DFT results

VASP (HSE06 single points, Freysoldt) predicts that a fourfold-coordinated vacancy adjacent to one La dopant in polar HfO$_2$ at Δμ(O) = −2.6 eV (remark: Fermi level 2 eV below the conduction edge) has a defect formation energy of 3.52 eV.